Simulation summary

Crystal & Space group & Functional & Result & experiment \\
\hline
gallium(II) telluride & No. 160 & r²SCAN with spin–orbit coupling & r2SCAN-calculated gap including spin-orbit effects 0.54 eV & GaTe (layered, C2/m): band gap 1.8 eV (0 K) \\
Ba2Pt6BP & No. 166 & r²SCAN & formation energy from the elements -0.74 eV/atom & - \\